Formula; Symmetry; System; Theory; Remark; b lattice parameter [Å]
InTeI; -; Sb_Te defect in a sheet, doped with 25% antimony; DFT-PBE; doubtful; 8.575
Mo5Ta; No. 65; Pb_Mo defect (next to 4 Mo and 4 Ta), doped with 20% lead; DFT-r2SCAN; doubtful; 13.47